First-principles data

monolayer of WSe2, one impact of a neutral 25 eV H atom, incident along the normal, aimed at a point 0.1 Å from the highest W atom, on a line that passes 1.84 Å from Se at the top and 1.87 Å from Se at the top, slab at 0 K by r2SCAN molecular dynamics (remark: one trajectory, not a mean) -> kinetic energy of the atoms that stay (at the run's end, after 76 fs) 0.30 eV, gain in potential energy (at the run's end, after 76 fs) 0.26 eV, energy carried off by the damping that stands for the surrounding solid (at the run's end, after 76 fs) 0.00 eV
bare a-Al2O3 surface, one impact of a neutral 25 eV Ar atom, normal incidence, aimed at a point 0.1 Å from the middle of the widest gap between the top atoms, trajectory passing 0.60 Å from O 1.6 Å below the top and 1.78 Å from Al 1.7 Å below the top, slab at 0 K by r2SCAN molecular dynamics (remark: the total energy wasn't well conserved; one trajectory, not a mean; a learned potential made the glass) -> kinetic energy of the atoms that stay (at the run's end, after 279 fs) 7.50 eV, gain in potential energy (at the run's end, after 279 fs) 7.71 eV, energy carried off by the damping that stands for the surrounding solid (at the run's end, after 279 fs) 7.29 eV
bare MgO(100), one impact of a neutral 15 eV Ar atom, incident along the normal, aimed at a point 0.1 Å from the highest Mg atom, on a line that passes 0.10 Å from Mg at the top and 0.09 Å from O 2.1 Å below the top, slab at 0 K by r2SCAN molecular dynamics (remark: the total energy wasn't well conserved; one trajectory, not a mean) -> kinetic energy of the atoms that stay (at the run's end, after 217 fs) 4.44 eV, gain in potential energy (at the run's end, after 217 fs) 4.82 eV, energy carried off by the damping that stands for the surrounding solid (at the run's end, after 217 fs) 3.13 eV
β-Si3N4(0001) carrying 6.0 nm⁻² F and 6.0 nm⁻² NH, one impact of a neutral 50 eV Ar atom, at normal incidence onto a 0 K slab, aimed 0.1 Å from the highest Si, flight line 0.93 Å from F (height 1.1 Å above the top) and 0.10 Å from Si (depth 0.1 Å below the top) by r2SCAN molecular dynamics (remark: one trajectory, not a mean) -> kinetic energy of the atoms that stay (at the run's end, after 241 fs) 9.47 eV, gain in potential energy (at the run's end, after 241 fs) 15.56 eV, energy carried off by the damping that stands for the surrounding solid (at the run's end, after 241 fs) 22.69 eV